Simulation summary

1. tetragonal rutile tin dioxide, Si replacing Sn: DD-RSH-CAM (remark: the carriers may be the host's own; a charge may not be stable) highest stable charge 2 e
2. a Si dangling bond (backed by three C) with N in place of the Si near the interface of SiO2 on the polar faces of 4H-SiC, 0.8 Å into the 4H-SiC from interface 1, the Si face, (0001), of 4H-SiC against SiO2: r2SCAN (remark: one site in one model; one charge is only metastable; the same calculation in HSE06 missed its lab check) transition level above valence band of 4H-SiC (+2/+1) -0.35 eV, transition level above valence band of 4H-SiC (0/-1) 2.64 eV, transition level above valence band of 4H-SiC (-1/-2) 2.95 eV
3. zincblende Ge0.5Si0.5 (space group F-43m), Be replacing Si, ordered approximant, net defect charge -2 e, 1×10²⁶ defects/m³, e-ph scattering omitted: PBEsol (partly with r2SCAN force constants) + T-matrix and Boltzmann transport (remark: the same calculation in r2SCAN missed its lab check on dopants that give free carriers; the change in the bonds probably reaches beyond the atoms calculated; the real, disordered material conducts heat much less well) lattice thermal conductivity at 200 K 122 W/(m K), lattice thermal conductivity at 400 K 63.2 W/(m K), lattice thermal conductivity at 600 K 42.0 W/(m K)
4. otherwise H-covered Si(001)-2×1, reaction SiHCl3(g) → SiHCl2* + Cl* (dissociative adsorption; SiHCl2 goes to the P atom and Cl to the Si atom) at the two atoms of one dimer (bare Si and bare P), 2.36 nm² cell: r2SCAN+rVV10 (remark: the saddle covers only part of the step) Si-P distance at the transition state (a bond that the reaction forms) 2.44 Å, Cl-Si distance at the transition state (a bond that the reaction forms) 3.32 Å, Si-Cl distance at the transition state (a bond that the reaction breaks) 2.18 Å, lower bound on the transition state's imaginary frequency 44 cm-1